Computed values

With HSE06, we obtain for AlY₃S₆ (Cmc2₁, No. 36) a calculated E_gap of 3.19 eV.